Simulation summary

When La<sub>2</sub>PtCu<sub>3</sub> (Pmm2) is calculated with HSE, the calculated band gap E<sub>g</sub> is 0.0 eV.
We ran GGA-PBEsol on MgHfPd<sub>2</sub> (Fm-3m) (+2% biaxial strain in the (111) plane) and found that its density of states within about 0.2 eV of the Fermi energy is 0.577 states/eV per atom, its Fermi velocity averaged over the Fermi surface is 5.996 10⁵ m/s, its E<sub>strain</sub> is 9.131 meV per atom and its mean in-plane stress σ<sub>∥</sub> (positive = tensile) is 4.330 GPa.
When Ir2RhAl3 (Cmmm) (-1% biaxial strain in the (001) plane) is calculated with HSE, the lowest q = 0 optical phonon frequency ν<sub>opt</sub> (minus sign if imaginary) is 115.8 1/cm.
When Al<sub>2</sub>TeS (R3m) (on the lattice of Ga2TeS) is calculated with r²SCAN, the density of states within about 0.2 eV of the Fermi energy is 0.216 states/eV per atom and the Fermi velocity averaged over the Fermi surface is 6.475 10⁵ m/s.
We ran DD-PBE0 on CsSrH<sub>2</sub>F (P4/mmm) and found that its calculated band gap E<sub>g</sub> is 5.3 eV.
We ran r²SCAN on ScZr<sub>4</sub>Ga (Cmmm) and found that its formation energy from the elements is -0.2 eV/atom.
We ran r²SCAN on Mg2ZnHgS4 (P-42m) and found that its calculated band gap E<sub>g</sub> is 2.1 eV.
We ran GGA-PBEsol on Mg<sub>2</sub>Hg<sub>2</sub>Zn<sub>3</sub>Te<sub>7</sub> (R3m) (remark: without LO-TO splitting) and found that its maximum zone-center phonon frequency (no LO-TO splitting) is 277 1/cm.
When LaAuO<sub>2</sub> (P6<sub>3</sub>/mmc) is calculated with GGA-PBEsol, the formation energy from the elements is -2.2 eV/atom.
When LiO (P42/mnm) (-0.8% uniaxial strain along [100]) is calculated with PET-OMat-S (machine-learned potential), the lowest q = 0 optical phonon frequency ν<sub>opt</sub> (minus sign if imaginary) is 159.8 1/cm.
When ScYAlN<sub>3</sub> (P-3m1) (on the lattice of ScInAlN3) is calculated with MS0, the calculated band gap E<sub>g</sub> is 0.6 eV.
When NiCu<sub>2</sub>Sn<sub>2</sub> (P-6m2) is calculated with HSE, the density of states within about 0.2 eV of the Fermi energy is 0.194 states/eV per atom, the arithmetic mean of the Voigt and Reuss shear moduli is 52.53 GPa, the Hill-averaged Young's modulus is 135.8 GPa, the elastic modulus C<sub>11</sub> is 179.7 GPa, the elastic modulus C<sub>12</sub> is 86.12 GPa and the elastic modulus C<sub>13</sub> is 56.87 GPa.